| Crystal | Symmetry | System | Theory | Remark | Result |
|---|---|---|---|---|---|
| acid dissociation equilibrium [Au(C2H3N3)(H2O)3]³⁺ ⇌ [Au(C2H3N3)(OH)(H2O)2]²⁺ + H⁺ in water | - | ligand, in any protonation state: 1,2,4-triazole | PBE0-D3(BJ)/SMD//B3LYP-D4 with 12 explicit outer waters | the same calculation in ωB97M-V/SMD missed its lab check; the method's mean absolute error on like measurements is 2.2 log units | acidity constant pK_a at 25 °C -2.6 |
| Ti2AlC | P63/mmc | Pd migration by the vacancy mechanism, on Al's site, paired with a vacancy of Al | r²SCAN | not checked against measurements | binding energy of the solute–vacancy pair (positive values mean binding) 0.17 eV |
| tetragonal (P42/nmc) Hf0.5Zr0.5O2 with Pr on 18.8% of the cation sites and compensating vacancies on 4.69% of the O sites | - | stress-free, one quasi-random Hf13Zr13Pr6O61 cell | HSE06 | not checked against measurements; the tetragonal cell is distorted, and is tetragonal only on average; nearer to cubic than to tetragonal; 4f levels left out | theoretical electronic band gap (counting any defect levels) 5.40 eV |
| the reaction TiI4(g) + 4 SiH3Cl(g) → TiSi2(s) + 2 SiCl2(g) + 6 H2(g) + 2 I2(g) | - | - | ωB97M(2) with measured sublimation enthalpies and rev-vdW-DF2's formation energy of the solid | the same calculation in ωB97M-V missed its lab check | change in enthalpy on reaction, ΔH, at 298 K 5.39 eV |
| solid Fe(C16H21N) (C16H21N has SMILES CCCCN(Cc1ccc[cH-]1)C[c-]1cccc1) | - | molecular crystal, space group P21/c, 4 formula units per primitive cell | r2SCAN+rVV10//rev-vdW-DF2 | the same calculation in rev-vdW-DF2 missed its lab check on differences between like compounds | magnitude of the static lattice energy (vibrations neglected) 119.5 kJ mol⁻¹; sublimation enthalpy at 298 K from the static energy with a −2RT correction 114.6 kJ mol⁻¹ |
| Zn(OH)(H2O)2–TeH + H2O (aqueous Zn–Te cleavage, ZnTe cluster model) | - | 3 further explicit waters, in pure water, hydrolysis | LC-ωPBE-D3(BJ)/SMD//B3LYP-D4 | this method missed its lab check; the vibrations don't confirm a saddle; includes the metal's uptake of water; the metal may hold too few waters | relative Gibbs free energy of the Zn–Te cleavage TS at 25 °C (separated reactants = 0) 43.9 kJ mol⁻¹ |
| an intermediate of the gas-phase ligand exchange Ta((CH3)3CN)(N(CH3)2)3 + BH3 → TaH((CH3)3CN)(N(CH3)2)2 + BH2N(CH3)2 | - | singlet, with both the old and the new bonds | ωB97X-D3(BJ) | - | relative entropy at 298 K and 1 bar (vs. separated reactants) -162.6 J/(mol K); Ta–B bond length (additional bond between the reactants) 2.41 Å; Mayer bond order for the additional inter-reactant Ta-B bond 0.28; Σq_Hirshfeld (atoms of reactant 1) 0.20 e |
| Ga7AlAs8 | No. 216 | Ir_Ga, an ordered alloy, on the 4a site with 4 As neighbours at a mean 2.46 Å | r2SCAN with HSE06 band edges | - | E_ZPL (electron capture, initial charge +1) 0.78 eV |
| Ru | Fm-3m | in compression along [110], other stresses relaxed | RPBE | - | compressive load per unit instantaneous area at 0.8% axial shortening 3.77 GPa; compressive load per unit instantaneous area at 2% axial shortening 9.92 GPa; compressive load per unit instantaneous area at 4% axial shortening 21.5 GPa; compressive load per unit instantaneous area at 6% axial shortening 35.3 GPa |
| α-Al2O3 | - | Au_Al, net spin 2 μB at charge 0 and 1 μB at charge -1 | HSE06 | the carrier changes its orbital on the way; from an extrapolated curve; such barriers missed their lab check, and real ones can be far lower | classical barrier to electron trapping by the defect in charge state 0, from configuration-coordinate curves 1.77 eV |
| hydrogen-passivated (2×1) reconstruction of the germanium (001) surface, outside the reaction site | - | reaction Ga(CH3)2* + H* → GaCH3* + CH4(g) (elimination from an adsorbed fragment; the group's CH3 leaves with the other site's H) at the two atoms of one dimer (Ge-Ga(CH3)2 and Ge-H), 2.56 nm² cell | transition-state theory on ωB97M-V//r2SCAN+rVV10 with a CCSD(T) cluster correction | not checked against measurements | lg(k/s⁻¹) at 300 °C -4.7; lg(k/s⁻¹) at 400 °C -2.1; lg(k/s⁻¹) at 500 °C -0.2 |
| loss of one H atom from adsorbed CH3CH(CH3)NH2 to the surface, forming CH3CH(CH2)NH2* and H*, on Al-terminated NiAl(100) | - | - | rev-vdW-DF2 | - | length of the breaking C-H bond in the transition state 1.43 Å; magnitude of the TS imaginary frequency with the slab atoms held fixed 1307 1/cm; q_ads(TS), net Bader charge -0.79 e; ΔE_ZPE‡ for the forward reaction -0.19 eV |
| luzonite Ga3AlAs4 | - | La_Ga, an ordered alloy, in the growth that favours it most, with chemical potentials relative to the elements of -2.77 eV for La and -0.02 eV for Ga | r2SCAN with HSE06 band edges | not converged with the cell's size; not checked against measurements | E_f(q = +1, EF = E_VBM) 2.87 eV; E_f(q = 0, EF = E_VBM) 2.81 eV; E_f(q = -2, EF = E_VBM) 6.84 eV; midgap formation energy 2.81 eV |
| 4H-SiC | - | S_C-O_i, 4H polytype, charge +1, spin 1/2, on the quasi-cubic site of C, about C1 symmetry, nucleus: Si with 4 C at 1.80 to 1.89 Å, 1.8 Å from the atom with the most spin | DD-PBE0 on HSE06 geometries | this charge is never the stable one | Voronoi atomic spin population ρ 0.022 electrons |
| hexagonal La2O3 | No. 164 | Al_La-Ge_La, charge -3, at a 4-fold site of O, C1 symmetry, local vibrational mode: the 3rd highest of 4 | PBEsol at r2SCAN's lattice | its lab check passed, but had no case like this | harmonic frequency 636 1/cm |
| ZrS2-supported SnSSe layer (S-Sn-Se bottom to top) in the registry halfway between AbC AbC and AbC BcA | - | sites lettered from the bottom, anions in capitals, strained to a common lattice | HSE06-D3(BJ) on r2SCAN+rVV10 geometries | not checked against measurements | ΔV (top vacuum − bottom vacuum) 306.2 mV |